{"compound": "the reaction CH3OH* → CH3* + OH* on Mo(110) precovered with 7.1 CO per nm²", "system": "1.12 nm² cell", "method": "harmonic transition-state theory on RPBE//rev-vdW-DF2", "remark": "a lower path, on which other bonds change too, may exist; any barrier to entering the layer is left out", "log10 of the reaction probability per collision from the gas (300 °C, if the layer doesn't block it)": -12.2}
{"compound": "(CH3)3CNH2* → CH3C(CH2)(CH3)NH2* + H* on Ir(111) precovered with 1.9 hfac nm⁻²", "system": "1.61 nm² cell, hfac: hexafluoroacetylacetonate", "method": "harmonic transition-state theory on RPBE//rev-vdW-DF2", "remark": "any barrier to entering the layer is left out; may be too fast, as any rise to the separated fragments isn't counted", "log10 of the reaction probability per collision from the gas (300 °C, if the layer doesn't block it)": -14.2}
{"compound": "reaction Ru(C6H6)(tmm)* → Ru(tmm)* + C6H6* on Ru(0001) precovered with 10.1 H per nm²", "system": "1.59 nm² cell, tmm: trimethylenemethane", "method": "harmonic transition-state theory on r2SCAN+rVV10//rev-vdW-DF2", "remark": "the same calculation in rev-vdW-DF2 missed its lab check on clean surfaces' barriers; the search may have missed a lower arrangement of the layer; any barrier to entering the layer is left out; DFT didn't follow the whole path; may be too fast, as any rise to the separated fragments isn't counted", "log10 of the reaction probability per collision from the gas (300 °C, if the layer doesn't block it)": 0.0}
{"compound": "reaction Rh(hfac)(CO)2* → Rh(hfac)(CO)* + CO* on Rh(211) precovered with 5.6 CH3 per nm²", "system": "1.78 nm² cell, hfac: hexafluoroacetylacetonate", "method": "harmonic transition-state theory on RPBE//rev-vdW-DF2", "remark": "may be too fast, as any rise to the separated fragments isn't counted", "log10 of the reaction probability per collision from the gas (300 °C, if the layer doesn't block it)": -29.7}